the reaction O2* → 2 O* on Rh(111) precovered with 6.0 P per nm², 1.01 nm² cell by rev-vdW-DF2 (remark: this method missed its lab check on clean surfaces' barriers; no saddle, as the path falls straight to the products; a reactant or product has no intact minimum) -> energy of the proposed path's top above the separately adsorbed products 3.70 eV, energy of the proposed path's top relative to the gas-phase reactant -1.17 eV
amorphous Si2N2O with 1.7 NH2, 3.4 OH and 3.4 NH per nm², after adsorbing 0.8 HF per nm², 1.18 nm² cell by r2SCAN+rVV10 (remark: a rebuilt layer, which a real surface needn't reach; from a provisional projection; one patch of a glass that a learned potential made; the starting surface has a lower form) -> mean H-N ICOHP (added H bonded to 1 N) -9.02 eV, mean H-N bond order ICOBI (added H bonded to 1 N) 0.83
amorphous phase of In-Ga-Zn-O with 3:2:1 cation stoichiometry, O atom (bonded to 3 In and 1 Zn; 3.19 Å from the defect) at an O vacancy holding one H (charge -1; as H on metal; the missing O was bonded to 1 In, 1 Ga and 1 Zn; nearest metals Zn at 1.9 Å, Ga at 1.9 Å, In at 2.2 Å, Ga at 3.2 Å and In at 3.7 Å) by r2SCAN (remark: not checked against measurements; a learned potential made the glass; metals trap two of the electrons, and in HSE06 such forms are almost never as stable as charge +1; without the cell's charged background, about 0.2 eV higher per unit of positive charge; with the core hole its sign may differ) -> initial-state O 1s binding-energy shift (relative to its element's mean in the defect-free film) 0.26 eV, initial-state O 1s binding-energy shift (relative to the same atom without the defect) -0.12 eV
amorphous InGaZnO4 with a surface OH density of 6.9 nm⁻², band of the bend of OH bonded to Ga and In (the highest in wavenumber of 3 such; one mode per cell) at the reacting site before the step O-H* + AlMe3 → O-AlMe2* + CH4, slab model with a cell area of 1.2 nm² by PBEsol (remark: not checked against measurements; one small patch, and a learned potential made the glass) -> infrared intensity (per cell, field normal to the surface) 5.6 km/mol
oxygen vacancy in amorphous Sn–Zn–O (Sn:Zn = 1:2), site mean by HSE06 (remark: a learned potential made the glass; not checked against measurements) -> lowest single-hop barrier (charge +2, the vacancy moves) 0.51 eV
rhombohedral LaAlO3 (R-3c), N on O's site next to a vacancy of La, in its lowest form at each charge by HSE06 (remark: rough, as the host's stress is far from linear; not checked against measurements) -> relaxation volume (charge +2, Fermi level at the valence band top) 6.9 Å³, relaxation volume (charge +2, Fermi level at the conduction band bottom) 4.0 Å³, slope of the formation energy with tensile biaxial strain in the (001) plane (charge +2, Fermi level at the valence band top) -144 meV/%, slope of the formation energy with tensile strain under uniaxial stress along [100] (charge +2, Fermi level at the valence band top, minimum over orientations) -127 meV/%, slope of the formation energy with tensile strain under uniaxial stress along [100] (charge +2, Fermi level at the valence band top, maximum over orientations) 28 meV/%
gaseous Ta(SH)4, name: tetrakis(sulfanyl)tantalum by binary-encounter-Bethe (BEB) theory on G0W0 levels//ωB97X-D3(BJ) (remark: not checked against measurements) -> total electron-impact ionization cross section at 50 eV 22.4 Å², total electron-impact ionization cross section at 70 eV 22.5 Å², total electron-impact ionization cross section at 100 eV 21.0 Å², total electron-impact ionization cross section at 200 eV 15.7 Å², total electron-impact ionization cross section at 500 eV 8.77 Å², total electron-impact ionization cross section at 1000 eV 5.21 Å²
Ge(100)-(2×1), with one H on each dimer atom, band of the symmetric C-H stretch of CH3 bonded to C (one mode per cell) at the reacting site after the step Ge-H* + Hf(NEtMe)4 → Ge-NEtMe* + HfH(NEtMe)3, 1.3 nm² cell by rev-vdW-DF2 (remark: not checked against measurements; the product may have lower forms) -> infrared intensity (per cell, field normal to the surface) 1.2 km/mol